Calculated properties

Q: What does HSE06 give for a neutral S monovacancy (VS) in ordered Cd₀.₅Hg₀.₅S in I4̄2d, #122 (32-atom cell)?
A: The theoretical largest energy gap near the Fermi level is 1.851 eV and the theoretical HOMO-LUMO energy gap ΔEHL is 1.851 eV.

Task: estimate the r2SCAN+rVV10 result for Ga₂SiO₅ in Cmcm, #63.
Answer: theoretical largest energy gap near the Fermi level 3.965 eV and theoretical HOMO-LUMO energy gap ΔEHL 3.965 eV